First-principles data

Crystal & Space group & Case & Theory & Result \\
\hline
tetragonal CaTiO3 & I4/mcm & +2.4% (001) biaxial strain & SevenNet-l3i5 (machine-learned potential) & energy relative to the unstrained structure 11.59 meV per atom; mean in-plane stress σ∥ (positive = tensile) 6.576 GPa \\
ZnCdTe2 (zinc cadmium telluride) & P-4m2 & at p = 1.5 GPa & DFT (r2SCAN) & theoretical band gap Eg 1.46 eV \\
Co7GeSi & P3m1 & at p = 9 GPa & PW91 & theoretical band gap Eg 0.00 eV \\
Co2ZnSn intermetallic & P4/mmm & alternating spin-up and spin-down (110) planes & DFT (PBEsol) & magnetic moment per atom 0.00 Bohr magnetons per atom \\